{"compound": "Sc5O5N", "space_group": "Cm, #8", "method": "r2SCAN, with independent particles", "optical constant k of the film at 193 nm": 0.62, "refractive index n of the film at 193 nm": 2.52}
{"compound": "rock-salt ScC", "space_group": "Fm-3m", "method": "r2SCAN, with independent particles", "optical constant k of the film at 193 nm": 1.74, "refractive index n of the film at 193 nm": 1.81, "absorber thickness for OD = 3 at λ = 193 nm [nm]": 61}
{"compound": "InCd11", "space_group": "I41/amd, #141", "method": "r2SCAN, with independent particles", "optical constant k of the film at 193 nm": 1.37, "refractive index n of the film at 193 nm": 0.17}
{"compound": "Co5FeMn6", "space_group": "Immm, #71", "method": "r2SCAN, with independent particles", "optical constant k of the film at 193 nm": 1.92, "refractive index n of the film at 193 nm": 1.01, "absorber thickness for OD = 3 at λ = 193 nm [nm]": 59}
{"compound": "Fe2MoB4", "space_group": "Immm, #71", "method": "r2SCAN, with independent particles", "optical constant k of the film at 193 nm": 2.18, "refractive index n of the film at 193 nm": 2.35, "absorber thickness for OD = 3 at λ = 193 nm [nm]": 47}
{"compound": "SrPdGa3", "space_group": "Cmcm", "method": "r2SCAN, with independent particles", "optical constant k of the film at 193 nm": 1.81, "refractive index n of the film at 193 nm": 1.12}
{"compound": "Rb2Te3", "space_group": "Pnma", "method": "r2SCAN+rVV10 with the gap of HSE06, with independent particles", "optical constant k of the film at 193 nm": 1.53, "refractive index n of the film at 193 nm": 1.79}
{"compound": "Tb", "space_group": "Im-3m, #229", "method": "r2SCAN, with independent particles", "optical constant k of the film at 193 nm": 1.52, "refractive index n of the film at 193 nm": 1.12, "absorber thickness for OD = 3 at λ = 193 nm [nm]": 74}
{"compound": "Bi2CdBa2", "space_group": "Cmc21, #36", "method": "r2SCAN+rVV10 with the gap of HSE06, with independent particles", "optical constant k of the film at 193 nm": 1.78, "refractive index n of the film at 193 nm": 0.99}
{"compound": "SnNi2Mg2", "space_group": "Immm, #71", "method": "r2SCAN, with independent particles", "optical constant k of the film at 193 nm": 1.90, "refractive index n of the film at 193 nm": 0.95, "absorber thickness for OD = 3 at λ = 193 nm [nm]": 60}
{"compound": "AlGaMg", "space_group": "I41/amd, #141", "method": "r2SCAN, with independent particles", "optical constant k of the film at 193 nm": 2.07, "refractive index n of the film at 193 nm": 0.19}
{"compound": "Bi5Se8", "space_group": "F-43m, #216", "method": "r2SCAN, with independent particles", "optical constant k of the film at 193 nm": 1.77, "refractive index n of the film at 193 nm": 0.88, "absorber thickness for OD = 3 at λ = 193 nm [nm]": 65}
{"compound": "face-centered cubic La", "method": "r2SCAN, with independent particles", "optical constant k of the film at 193 nm": 1.49, "refractive index n of the film at 193 nm": 0.38}
{"compound": "orthorhombic VCrO4", "space_group": "Cmcm, #63", "method": "r2SCAN+U with the gap of HSE06, with independent particles", "optical constant k of the film at 193 nm": 1.44, "refractive index n of the film at 193 nm": 2.52}
{"compound": "Bi3Sn10In3", "space_group": "P-62m, #189", "method": "r2SCAN+rVV10, with independent particles", "optical constant k of the film at 193 nm": 1.93, "refractive index n of the film at 193 nm": 0.27}
{"compound": "Cu3AsSe3S", "space_group": "Cm, #8", "method": "r2SCAN, with independent particles", "optical constant k of the film at 193 nm": 1.88, "refractive index n of the film at 193 nm": 2.39}
{"compound": "PbAs3", "space_group": "C2/m, #12", "method": "r2SCAN, with independent particles", "optical constant k of the film at 193 nm": 2.24, "refractive index n of the film at 193 nm": 0.90, "absorber thickness for OD = 3 at λ = 193 nm [nm]": 50}
{"compound": "Ir7Fe", "space_group": "Fm-3m, #225", "method": "r2SCAN, with independent particles", "optical constant k of the film at 193 nm": 1.99, "refractive index n of the film at 193 nm": 1.03, "absorber thickness for OD = 3 at λ = 193 nm [nm]": 57}
{"compound": "ScSi2", "space_group": "Cmcm, #63", "method": "r2SCAN, with independent particles", "optical constant k of the film at 193 nm": 2.57, "refractive index n of the film at 193 nm": 1.42, "absorber thickness for OD = 3 at λ = 193 nm [nm]": 42}
{"compound": "Al9CrO18B2", "space_group": "P1, #1", "method": "r2SCAN+U with the gap of HSE06, with independent particles", "optical constant k of the film at 193 nm": 0.00, "refractive index n of the film at 193 nm": 1.78}
{"compound": "inverse Heusler AlCoFe2", "method": "r2SCAN, with independent particles", "optical constant k of the film at 193 nm": 1.64, "refractive index n of the film at 193 nm": 1.70, "absorber thickness for OD = 3 at λ = 193 nm [nm]": 66}
{"compound": "GaZnPr", "space_group": "P63/mmc, #194", "method": "r2SCAN, with independent particles", "optical constant k of the film at 193 nm": 2.23, "refractive index n of the film at 193 nm": 1.03}
{"compound": "Co2SeO3F2", "space_group": "Pnma, #62", "method": "r2SCAN+U with the gap of HSE06, with independent particles", "optical constant k of the film at 193 nm": 0.42, "refractive index n of the film at 193 nm": 2.38}
{"compound": "Bi2ZnK4", "space_group": "C2221, #20", "method": "r2SCAN+rVV10 with the gap of HSE06, with independent particles", "optical constant k of the film at 193 nm": 1.29, "refractive index n of the film at 193 nm": 0.73}